{"compound": "Li2TeI3Br3", "space_group": "Cm, #8", "method": "optB88-vdW", "remark": "doubtful", "electron effective mass [m_0]": 0.69}
{"compound": "AgRbPo", "space_group": "P4/nmm, #129", "method": "rSCAN", "electron effective mass [m_0]": 0.09}